Q: What does HSE06 give for AgHg2LaBi2 (P-3m1)?
A: The computed VBM–CBM gap is 0.0 eV.